DFT results

hexagonal LiAg3 [P63/mmc] by optB86b-vdW (remark: doubtful) -> density of states within about 0.2 eV of the Fermi level 0.306 states/eV per atom